Calculated properties

r2SCAN on r2SCAN+rVV10 geometries predicts that a Xe atom (bonded to Si of the surface) of reacted XeF2 (split into Xe (on Si) and 2 × F (on Si)) on bare (0001)-oriented β-Si3N4 surface (coverage 0.67 × 10¹⁴ cm⁻²) (remark: the surface is metastable, as it has a lower form; other products may be lower; less sure, as electrons probably drifted into a level that the hole pulls down) has a Bader charge of Xe with the core hole (hole charge included) of 0.93 e and an adsorbate's uptake of Bader electrons in response to core ionisation (overstates the charge transfer) of 0.18.